DFT results

## MgGa7 in Fm-3m
DFT (r2SCAN) results
mean Bader atomic volume of magnesium: 6.3 Å3
mean Bader atomic volume of gallium: 19.5 Å3

## YCu2ScO4 in P-3m1
DFT (r2SCAN) results
calculated Eg^dir: 2.70 eV